Simulation summary

Formula	System	Method	50% quantile of the κ$_L$-weighted phonon frequency distribution [cm⁻¹]	90% quantile of the κ$_L$-weighted phonon frequency distribution [cm⁻¹]
ringwoodite (magnesium orthosilicate)	T = 600 K	r2SCAN	148	353